## the reaction BH2Cl* → BH2* + Cl* on Rh(100)
rev-vdW-DF2 results
remark: this method missed its lab check
activation energy from the adsorbed reactant: 0.02 eV
ETS relative to the gas-phase reactant: -2.17 eV

## the reaction HI* → H* + I* on Ir(111) precovered with 13.6 F per nm², 1.03 nm² cell
RPBE//rev-vdW-DF2 results
remark: an adsorbed state may be short-lived
activation energy from the adsorbed reactant: 0.35 eV

## dissociation of adsorbed CH3CH2I into adsorbed CH2CH2I and H on PF3-precovered Mo(110) (3.6 PF3 per nm²), 1.12 nm² cell
optB88-vdW//rev-vdW-DF2 results
remark: the same calculation in rev-vdW-DF2 missed its lab check on clean surfaces' barriers; the saddle is mainly another motion than the bond's breaking; further bonds break past the saddle
activation energy from the adsorbed reactant: 0.30 eV
ETS − E(separately adsorbed products): 0.55 eV

## PtF4* dissociation to PtF3* + F* at the (111) surface of platinum
r2SCAN+rVV10//rev-vdW-DF2 results
remark: the same calculation in rev-vdW-DF2 missed its lab check
activation energy from the adsorbed reactant: 0.65 eV

## the reaction Co(Me-amd)2* → Co(Me-amd)* + Me-amd* on Co/Si-terminated CoSi(100) precovered with 2.6 N(CH3)2 per nm², 1.56 nm² cell, Me-amd: N,N'-dimethylacetamidinate
RPBE//rev-vdW-DF2 results
remark: a lower path may have been missed; DFT didn't follow the whole path; the reactant is unbound in this method, so this means little
activation energy from the adsorbed reactant: 0.57 eV

## Si2Cl6* → SiCl2SiCl3* + Cl* on F-precovered, Si-terminated tetragonal MoSi2(112) (12.1 F/nm²), 1.24 nm² cell
r2SCAN+rVV10//rev-vdW-DF2 results
remark: the same calculation in rev-vdW-DF2 missed its lab check on clean surfaces' barriers; the surface itself rearranges; the layer rearranges into a higher form than its reference, and a lower one may exist; may include a further rebuilding of the surface
activation energy from the adsorbed reactant: 4.92 eV
ETS relative to the gas-phase reactant: 4.21 eV

## reaction NiCp(NO)* → Ni(cyclo[CCHCHCHCH])(NO)* + H* on Al/Ni-terminated NiAl(110) precovered with 3.0 (Cp) per nm², 1.64 nm² cell
rev-vdW-DF2 results
remark: this method missed its lab check on clean surfaces' barriers
activation energy from the adsorbed reactant: 1.83 eV

## reaction Mo(CH3NCH2)(N(CH3)2)3* → Mo(N(CH3)2)3* + CH3NCH2* on Si-terminated Mo5Si3(110)
rev-vdW-DF2 results
remark: this method missed its lab check; further bonds break past the saddle
activation energy from the adsorbed reactant: 1.13 eV

## the reaction CH3CH* → CH3* + CH* on Sc/Si-terminated ScSi(010) (axes c < a < b)
r2SCAN+rVV10//rev-vdW-DF2 results
remark: the same calculation in rev-vdW-DF2 missed its lab check
activation energy from the adsorbed reactant: 0.96 eV

## the reaction Ru(Me-amd)2(CO)2* → Ru(CH3NC(CH3)NCH2)(Me-amd)(CO)2* + H* on Ru(0001) precovered with 1.9 Me-amd per nm², 1.59 nm² cell, Me-amd: N,N'-dimethylacetamidinate
rev-vdW-DF2 results
remark: this method missed its lab check on clean surfaces' barriers
activation energy from the adsorbed reactant: 0.41 eV
ETS relative to the gas-phase reactant: -3.03 eV

## Zr(CH3)2(ads) → Zr(CH3)(ads) + CH3(ads) on Al-terminated ZrAl3-type ZrAl3(110)
r2SCAN+rVV10//rev-vdW-DF2 results
remark: the same calculation in rev-vdW-DF2 missed its lab check; the saddle has no imaginary mode on a rigid slab
activation energy from the adsorbed reactant: 1.11 eV

## elementary step Co(CH2CHCH2)(CO)3* → Co(CH2CHCH2)(CO)2* + CO* over the Si termination of CoSi2(111) in the presence of preadsorbed hydrogen (8.1 atoms/nm²), 1.49 nm² cell
RPBE//rev-vdW-DF2 results
remark: the layer has a lower arrangement that the search missed; the reactant is unbound in this method, so this means little
activation energy from the adsorbed reactant: 0.24 eV

## CH3N(a) → CH2N(a) + H(a) on RuAl(110)-Al/Ru
rev-vdW-DF2 results
remark: this method missed its lab check
activation energy from the adsorbed reactant: 0.32 eV

## reaction Al(CH3CH(CH2)CH3)2(Me-amd)* → Al(CH3CH(CH2)CH3)(Me-amd)* + CH3CH(CH2)CH3* on Al-terminated Ni2Al3(10-11), Me-amd: N,N'-dimethylacetamidinate
RPBE//rev-vdW-DF2 results
remark: the barrier may be too low, as DFT didn't follow the whole path
activation energy from the adsorbed reactant: 0.69 eV
ETS relative to the gas-phase reactant: 0.39 eV

## decomposition of Ni(CH2CHCH2)2* to Ni(CH2CHCH2)* + CH2CHCH2* on I-covered Ni/Si-terminated NiSi(111) at 5.2 I/nm², 1.16 nm² cell
rev-vdW-DF2 results
remark: this method missed its lab check on clean surfaces' barriers; the layer rearranges into a higher form than its reference, and a lower one may exist; the saddle has no imaginary mode on a rigid slab; the surface itself rearranges
activation energy from the adsorbed reactant: 0.30 eV

## reaction HfH(cyclo[CCHCHCHCH])(NH)Cl* → HfH(cyclo[CCHCHCHCH])(NH)* + Cl* on Hf/N-terminated HfN(100)
r2SCAN+rVV10//rev-vdW-DF2 results
remark: the same calculation in rev-vdW-DF2 missed its lab check
activation energy from the adsorbed reactant: 0.32 eV

## ring cleavage of surface-bound cyclo[C(CH3)(NCH3)N(CH3)SiH] to give the open-chain species SiHC(CH3)(NCH3)2* on Co(0001)
r2SCAN+rVV10//rev-vdW-DF2 results
remark: the same calculation in rev-vdW-DF2 missed its lab check; the barrier may be far too high, as the path may not begin at the reactant's lowest pose; only an estimate, as no saddle converged
activation energy from the adsorbed reactant: 2.82 eV

## the reaction N(CH3)2* → CH3NCH2* + H* on Al/Cu-terminated θ-CuAl2(101)
optB88-vdW//rev-vdW-DF2 results
remark: the same calculation in rev-vdW-DF2 missed its lab check
activation energy from the adsorbed reactant: 1.54 eV

## fragmentation of surface-bound Mo(NH)(CO)4 into surface-bound Mo(NH)(CO)3 and CO on the (001) face of beta-Mo2N terminated by molybdenum and nitrogen
r2SCAN+rVV10//rev-vdW-DF2 results
remark: the same calculation in rev-vdW-DF2 missed its lab check; an earlier saddle may be higher
activation energy from the adsorbed reactant: 0.02 eV

## reaction SiCl2CH3* → CH3* + SiCl2* on Si/Ti-terminated C54-TiSi2(131) (axes a < b < c)
r2SCAN+rVV10//rev-vdW-DF2 results
remark: the same calculation in rev-vdW-DF2 missed its lab check
activation energy from the adsorbed reactant: 1.75 eV

## WCl6* → WCl5* + Cl* on the Si-terminated tetragonal WSi2(112) surface with 3.2 N(CH3)2/nm² preadsorbed, 1.24 nm² cell
r2SCAN+rVV10//rev-vdW-DF2 results
remark: the same calculation in rev-vdW-DF2 missed its lab check on clean surfaces' barriers; it may split as it lands
activation energy from the adsorbed reactant: 0.05 eV